Calculated properties

CuAlSe<sub>2</sub> (space group R3m), (11-20) surface, 11.9 Å film by r²SCAN+rVV10 → ionization energy 5.0 eV
CoC<sub>4</sub>N<sub>2</sub>H<sub>4</sub>Cl<sub>2</sub>, neutral carbon vacancy (V<sub>C</sub>) in a sheet, 26-atom cell by HSEsol (remark: doubtful) → ionization energy 6.2 eV
CsClF6 (space group R-3), (11-20) surface, 3.9 Å film by HSEsol → ionization energy 8.7 eV
B1 SrS, (110) surface, 4.2 Å film by HSE → ionization energy 5.2 eV
Tl<sub>2</sub>O (space group R-3m), atomically thin sheet, 4 layers by r²SCAN+rVV10 → ionization energy 4.9 eV
Ba2Ag2CoO2Se2 (space group I4/mmm), (100) surface, 4.0 Å film by HSE → ionization energy 2.6 eV
AgCoF<sub>4</sub> (space group Cmmm), (010) surface, 10.9 Å film by r²SCAN+rVV10 (remark: not the ground state) → ionization energy 7.4 eV
InGaSSe (space group Cm), atomically thin sheet, 3 layers by HSE06@PBE (remark: doubtful) → ionization energy 5.8 eV